DFT results

- gaseous BrCl, name: bromine monochloride: ωB97X-D3(BJ) Hirshfeld charge on the Br atom 0.04 e, Hirshfeld charge on the Cl atom -0.04 e
- gaseous BrO2⁻, singlet, anion of: bromine dioxide: ωB97X-D3(BJ) Hirshfeld charge on the Br atom 0.13 e, Hirshfeld charge on each O atom -0.56 e